DFT results

am-HfO2 with a surface OH concentration of 6.7 per nm², surface Hf atom (bonded to 6 O, and to Cl of the adsorbate; 3.1 Å below the adsorbate-free surface's top heavy atom) beside the adsorbed product of the step O-H* + HfCl4 → O-HfCl3* + HCl, adsorbed at a surface density of 0.84 × 10¹⁴ per cm² | HSE06 ΔSCF on r2SCAN+rVV10 geometries (remark: its lab check passed, but had no case like this; one small patch, and a learned potential made the glass; its calibration, in a metal, may not carry over; the product may have lower forms; less sure for a transition metal in a compound) | binding energy Eb of the hafnium 4f7/2 level with respect to the vacuum level of the surface without adsorbates (calibrated to one measured line) 21.07 eV
amorphous SiO2 surface at a coverage of 4.1 Si-CH3 groups per nm², O atom (in C3H6O2; bonded to C, and to Si of the surface) of reacted EtCOOH (turned into C4H9O2 (with CH3 from the slab, on Si)), adsorbed at a surface density of 0.69 × 10¹⁴ per cm² | PBEsol ΔSCF on r2SCAN+rVV10 geometries (remark: its lab check passed, but had no case like this; one small patch, and a learned potential made the glass; other products may be lower) | binding energy Eb of the oxygen 1s level with respect to the vacuum level of the surface without adsorbates (calibrated to one measured line) 537.05 eV | O 1s chemical shift referenced to the substrate's own O 1s line -0.25 eV
amorphous phase of InGaZnO4 (3 K/ps quench), O atom (bonded to 3 In and 1 Zn at 1.97 to 2.27 Å), non-defective cell, melt-quench realization 4 | r2SCAN (remark: such values missed their lab check; a learned potential made the glass; the sign means little, as η is near 1) | ¹⁷O NMR quadrupolar coupling parameter C_Q -2.29 MHz | asymmetry parameter of the nuclear quadrupole interaction 0.97
gaseous MoOClBr, name: bromochlorooxomolybdenum | binary-encounter-Bethe (BEB) theory on Hartree-Fock orbitals with an ωB97M-V threshold (remark: not checked against measurements; Hartree-Fock's electronic state may differ from DFT's) | total electron-impact ionization cross section at 70 eV 11.8 Å² | total electron-impact ionization cross section at 100 eV 11.5 Å² | total electron-impact ionization cross section at 200 eV 9.16 Å² | total electron-impact ionization cross section at 500 eV 5.42 Å² | total electron-impact ionization cross section at 1000 eV 3.29 Å²